Crystal	Space group	System	Method	Remark	Result	experimental value
Pd10InHgSe2	I4/mmm	-	vdW-DF	-	density of electronic states g(E) within roughly 0.4 eV on either side of the Fermi level 0.360 states/eV per atom	-
Ga$_3$N$_2$P	Imm2	(100)-oriented surface, 5.1 Å film	r2SCAN+D3(BJ)	-	surface energy 1.5 J m-2	-
GeNbSc	I4/mmm	(001)-oriented surface, 7.4 Å film	r2SCAN	-	vacuum work function 2.9 eV	-
LaMg$_5$Sr$_4$	P4/mmm	(110)-oriented surface, 8.6 Å film	HSE12s	-	density of electronic states g(E) within roughly 0.2 eV on either side of the Fermi level 0.962 states/eV per atom	-
Mo$_4$N$_8$RuTi$_3$	Cm	neutral oxygen interstitial, 32-atom cell	HSE06	-	density of electronic states g(E) within roughly 0.4 eV on either side of the Fermi level 0.227 states/eV per atom	-
Au$_2$Ga$_2$MgSr	P$\bar{3}$m1	-	PBEsol	-	computed bandgap 0.0 eV	-
Sr4Ag4TeS3Br4	I4mm	-	LDA	-	computed bandgap 0.7 eV	-
ScTi$_3$	-	(001)-oriented slab, about 9 Å thick ({0001} on the underlying hexagonal axes), with Sn for the outermost Sc	r2SCAN	doubtful	vacuum work function 4.3 eV	-
Ag$_2$Mg$_5$Zn	Pbam	neutral silver vacancy defect, 32-atom cell	PBEsol	-	density of electronic states g(E) within roughly 0.4 eV on either side of the Fermi level 0.301 states/eV per atom	-
Co$_3$Ge$_3$MoSi	P1	-	PET-OMat-S (machine-learned potential)	-	bulk modulus K 157 GPa	-
Cs2SeCl6	Fm-3m	(110) surface, 3.6 Å film	PBEsol	-	computed bandgap 3.1 eV	-
Al$_2$Ba$_6$InSn$_3$	Cm	-	vdW-DF	-	density of electronic states g(E) within roughly 0.4 eV on either side of the Fermi level 0.536 states/eV per atom	-
NbRbS$_3$	Cmc2$_1$	(110)-oriented surface, 12.2 Å film	r2SCAN	doubtful: it includes the strain energy of another functional's geometry	surface energy 0.1 J m-2	-
Al$_2$MnPdPt$_2$Ti$_2$	P$\bar{4}$m2	neutral platinum-on-palladium antisite, 32-atom cell	PBEsol	-	average nearest-neighbor outward relaxation at the defect site -0.001 Å; max. displacement of host atoms 0.029 Å	-
HfN$_4$Zr$_3$	P$\bar{6}$m2	neutral hafnium-on-zirconium antisite (site 2 of 2), 32-atom cell, from the pure elements	r2SCAN	-	formation energy E$_f$ 0.1 eV	-
AgGaIn$_2$Sc$_4$	R$\bar{3}$m	(10$\bar{1}$0)-oriented surface, 5.6 Å film	WC	-	density of electronic states g(E) within roughly 0.2 eV on either side of the Fermi level 1.243 states/eV per atom	-
Ba$_5$O$_{15}$Ta$_4$	P$\bar{3}$m1	-	DD-r2SCANH	-	computed maximum gap around the Fermi energy 5.409 eV; computed E$_{LUMO}$ − E$_{HOMO}$ 5.409 eV	optical gap = 3.97 eV (hexagonal layered perovskite, powder, 298 K, UV-vis diffuse reflectance)
GeO$_4$Si	Pc	-	LAK	-	computed minimum direct band gap 5.047 eV	-
STeZn$_2$	R3m	(11$\bar{2}$0)-oriented surface, 6.1 Å film	r2SCAN	-	surface energy 0.3 J m-2	-
FeNi$_6$Zn	P4/mmm	neutral nickel vacancy defect (next to 2 Fe, 8 Ni and 2 Zn), 32-atom cell	r2SCAN	-	density of electronic states g(E) within roughly 0.4 eV on either side of the Fermi level 0.692 states/eV per atom; degree of spin polarisation around E$_F$ -52.18 %; total spin magnetic moment of the cell 24.64 Bohr magnetons; maximum local spin moment 3.116 Bohr magnetons	-
CoNiCu2	R3m	-	r2SCAN	-	ΔH$_f$ 0.0 eV atom⁻¹	-
BIr$_6$Sc$_2$	Fm$\bar{3}$m	-	r2SCAN	-	volume per atom 14 Å3/atom	-
MoPtRh	I4mm	-	r2SCAN	-	cell parameter a 2.748 Å; c 11.71 Å; mass density 14.79 g/cm3; average nearest-neighbor distance 2.689 Å; minimum nearest-neighbour distance 2.660 Å	-
Hf$_9$S$_{16}$Se$_2$	C2/m	close pair	HSE06+D3	-	d$_{min}$(Se–Se) 3.583 Å	-
Ti4Ta3NbTe4	I4mm	-	r2SCAN+D3(BJ)	-	computed bandgap 0.0 eV	-
Bi$_4$Sb$_2$SeTe$_8$	-	neutral selenium-on-antimony antisite in a sheet, 30-atom cell, from the pure elements	MS1	doubtful: it includes the strain energy of another functional's geometry	formation energy E$_f$ 1.1 eV	-
Ru$_2$Si	-	(010)-oriented slab, about 8 Å thick, with Co for the outermost Ru	r2SCAN	doubtful	vacuum work function 4.5 eV	-
BaNiSn	P2$_1$3	-	PBEsol	-	density of electronic states g(E) within roughly 0.4 eV on either side of the Fermi level 0.436 states/eV per atom; isotropic shear modulus μ (Hill approximation) 18.89 GPa; polycrystalline Young's modulus (Hill) 50.54 GPa; C$_{11}$ 76.62 GPa; C$_{12}$ 39.71 GPa; C$_{44}$ 19.18 GPa	-
S$_3$Sc$_2$	Fddd	-	r2SCAN	-	ΔH$_f$ -2.2 eV atom⁻¹	formation enthalpy = -1171.5 kJ/mol, or -2.4284 eV/atom (298 K)
TaTe3	P21/m	sheet, 1 layer	r2SCAN+D3(BJ)	-	energy of cleavage 0.5 J m-2	-
thortveitite (Sc2Si2O7)	C2/m	Re substituting for Sc, 1 in 8	PBEsol	doubtful: two programs disagree under PBEsol	maximum local spin moment 1.191 Bohr magnetons	-
GeLa$_2$Ru$_2$Si	P4mm	neutral interstitial ruthenium, 24-atom cell	PBEsol	-	density of electronic states g(E) within roughly 0.4 eV on either side of the Fermi level 0.645 states/eV per atom	-